Calculated properties

Formula, Symmetry, Case, Method, Remark, Result
hcp Y, -, "(0001) face, 13.9 Å thick", GGA-PBEsol, -, density of states within about 0.2 eV of the Fermi level 2.320 states/eV per atom
La3Sc, Imm2, -, r²SCAN+D3(BJ)-ATM, -, density of states within about 0.2 eV of the Fermi level 1.567 states/eV per atom; mean Fermi velocity 2.224 10⁵ m/s
Ta2CrSi6, C222, "(001) face, 6.5 Å thick", GGA-PBE, doubtful, density of states within about 0.2 eV of the Fermi level 0.878 states/eV per atom
TiGa3, Pm-3m, "(111) face, 4.5 Å thick", WC, -, density of states within about 0.2 eV of the Fermi level 0.864 states/eV per atom
ZrGa2, Cmmm, "(010) face, 13.0 Å thick", LDA, -, density of states within about 0.2 eV of the Fermi level 0.359 states/eV per atom
Zr2CS MAX phase, -, "(11-20) face, 5.1 Å thick", LDA, -, density of states within about 0.2 eV of the Fermi level 0.477 states/eV per atom
ZrSnS2Se2, P2/m, "sheet, 1 layer thick", optB86b-vdW, doubtful, density of states within about 0.2 eV of the Fermi level 0.139 states/eV per atom
PtGe4, P4/nbm, -, GGA-PBE, -, density of states within about 0.2 eV of the Fermi level 0.389 states/eV per atom
PtInGa, F-43m, -, GGA-PBEsol, -, density of states within about 0.2 eV of the Fermi level 0.414 states/eV per atom; mean Fermi velocity 10.09 10⁵ m/s
CoCrS2Br2, Pmm2, "sheet, 2 layers", rVV10, doubtful, density of states within about 0.2 eV of the Fermi level 0.201 states/eV per atom; spin polarisation near the Fermi level 48.53 %
HfNbSe4, P2/m, -, GGA-PBE, -, density of states within about 0.2 eV of the Fermi level 0.422 states/eV per atom
CoTe2, P-3m1, "sheet, 3L", r²SCAN, -, density of states within about 0.2 eV of the Fermi level 0.489 states/eV per atom
Si2GeSn, P3m1, -, GGA-PBE, -, density of states within about 0.2 eV of the Fermi level 0.111 states/eV per atom
Co3Cu3Al2, R-3m, "(10-10) surface, 5.8 Å film", GGA-PBEsol, -, density of states within about 0.2 eV of the Fermi level 0.928 states/eV per atom; spin polarisation near the Fermi level -56.24 %; largest spin moment on one atom 1.485 μB
Cu, -, "(111) face, 4.2 Å thick", PBE+D3, -, density of states within about 0.2 eV of the Fermi level 0.353 states/eV per atom
Ge2SiC, P3m1, -, r²SCAN, -, density of states within about 0.2 eV of the Fermi level 0.119 states/eV per atom
AgSb2AlSe5, P3m1, -, r²SCAN+rVV10, -, density of states within about 0.2 eV of the Fermi level 0.135 states/eV per atom
Y2Pd2Pb, P4/mbm, "(100) surface, 3.9 Å film", vdW-DF-cx, doubtful, density of states within about 0.2 eV of the Fermi level 0.681 states/eV per atom
Ti2NbCN2, Immm, "(001) surface, 13.7 Å film", GGA-PBE, -, density of states within about 0.2 eV of the Fermi level 0.430 states/eV per atom
CrB-type CaSi, Cmcm, -, r²SCAN, -, density of states within about 0.2 eV of the Fermi level 0.381 states/eV per atom; mean Fermi velocity 3.991 10⁵ m/s
HfZrN2, C2/m, "(010) surface, 4.8 Å film", revPBE, -, density of states within about 0.2 eV of the Fermi level 0.665 states/eV per atom
AgCuAl, Imm2, "(100) face, 6.0 Å thick", r²SCAN, -, density of states within about 0.2 eV of the Fermi level 0.303 states/eV per atom
FePtNi2, Pmmm, -, GGA-PBEsol, -, density of states within about 0.2 eV of the Fermi level 1.082 states/eV per atom; mean Fermi velocity 2.644 10⁵ m/s; spin polarisation near the Fermi level -54.93 %; shear modulus (Hill average) 88.72 GPa; Young's modulus (Hill average) 236.0 GPa; largest spin moment on one atom 2.821 μB
TiIrSi, Pnma, "(010) face, 5.8 Å thick", LDA, -, density of states within about 0.2 eV of the Fermi level 0.816 states/eV per atom